Calculated properties

Task: estimate the DFT (r2SCAN) result for Fe6N (space group C2/m).
Answer: net magnetic moment 2.3 μB per atom

Task: estimate the DFT (PBE) result for ScBe12 (space group I4/mmm).
Answer: formation energy -0.1 eV per atom